Simulation summary

We ran r2SCAN+rVV10 on a Pd (100)/InGaAs₂ (001) [zincblende (100)] junction (remark: this method failed a lab check: work of separation) and found that its work of separation is 2.60 J m⁻².